Calculated properties

When a neutral In antisite on the Pt site (site 5 of 5) in tetragonal FePt12In3 (space group P4/mmm, no. 123) (32-atom cell) is calculated with N12, the near-Fermi-level density of states (DOS, window half-width ≈ 0.4 eV) is 0.644 states/eV per atom, the degree of spin polarisation around E_F is -10.13 %, the cell spin magnetic moment is 9.341 μB and the largest atomic spin magnetic moment is 3.151 μB.
We ran r2SCAN+D3(BJ) on the (010) surface of monoclinic Cu4ZnAl (space group C2/m, no. 12) (5.2 Å film) and found that its surface formation energy is 2.09 J/m^2.
We ran PBEsol on Zr at the Au position in L12 AuCu3 (1 in 8) and found that its energy of substitution is 0.16 eV.
We ran r2SCAN on LuPtP (space group P-6m2) and found that its near-Fermi-level density of states (DOS, window half-width ≈ 0.2 eV) is 0.329 states/eV per atom and its average band velocity magnitude at E_F is 6.369 10⁵ m/s.